First-principles data

r2SCAN+rVV10 gives Mo(CO)6 adsorbed on a full inhibitor layer of ethanol (bound by EtOH → C2H5O* + ½ H2; 6.7 per nm²) on clean (110) facet of W (1.48 nm² periodic slab model) (remark: not checked against measurements; it binds more strongly between the inhibitors) an E<sub>ads</sub> of the molecule (negative = bound) of -0.43 eV.